Simulation summary

Fe2Co3Ni2 [C2/m], (001) surface, ending in half a plane of Co over Fe / r²SCAN / sphere-integrated magnetic moment of the topmost cobalt atoms: 2.04 Bohr magnetons / sphere-integrated magnetic moment of the topmost iron atoms: 3.17 Bohr magnetons / sphere-integrated magnetic moment of the topmost nickel atoms: 0.81 Bohr magnetons
europium(III) arsenate [I4₁/amd], (110)-oriented surface, terminated by 2 O, with EuAs beneath / r²SCAN / sphere-integrated magnetic moment of the topmost europium atoms: 6.02 Bohr magnetons
Mn₄YLaGe₄ [P4/mmm], (101)-oriented surface, terminated by 2 Ge, with 2 Mn beneath / r²SCAN / sphere-integrated magnetic moment of the topmost manganese atoms: 3.96 Bohr magnetons
orthorhombic barium plutonate, (100)-oriented surface, terminated by 2 O, with BaO beneath / r²SCAN / sphere-integrated magnetic moment of the topmost plutonium atoms: 3.34 Bohr magnetons
lithium cerium tetraphosphate [C2/c], (001)-oriented surface, terminated by O (out of PO₂), with O, PO (out of PO₂) and PO beneath / r²SCAN+U / sphere-integrated magnetic moment of the topmost cerium atoms: 0.94 Bohr magnetons
Co3Ge4 [C2/m], (20-1) surface, ending in Ge over Ge and Co / r²SCAN / sphere-integrated magnetic moment of the topmost cobalt atoms: 1.30 Bohr magnetons
RuV₂Ti₂ [I4/mmm], (103)-oriented surface, V-terminated, with Ti beneath / r²SCAN / sphere-integrated magnetic moment of the topmost vanadium atoms: 1.98 Bohr magnetons
C₆H₁₂ClCuNO₅ [Cc], (010)-oriented surface, H-terminated, with Cl, O, CuCH₂, H, OH, N, O, C, C and C₂H₂ beneath / r²SCAN+rVV10 / sphere-integrated magnetic moment of the topmost copper atoms: 0.65 Bohr magnetons
Fe₆Ge₂B [P-62m], (10-10)-oriented surface, Fe-terminated, with Ge beneath / r²SCAN / sphere-integrated magnetic moment of the topmost iron atoms: 2.76 Bohr magnetons
Co₂UP₂ [P4/nmm], (100)-oriented surface, Co2UP2-terminated, with Co2UP2 beneath / r²SCAN / sphere-integrated magnetic moment of the topmost uranium atoms: 2.32 Bohr magnetons
GaCo₅Y₅ [Cmcm], (011)-oriented surface, Co-terminated, with Y, Y, YCo₂, Y and YCo₂ beneath / r²SCAN / sphere-integrated magnetic moment of the topmost cobalt atoms: 1.78 Bohr magnetons
Fe₂HfSi₂ [Pbcm], (010)-oriented surface, Fe-terminated, with Si beneath / r²SCAN / sphere-integrated magnetic moment of the topmost iron atoms: 2.35 Bohr magnetons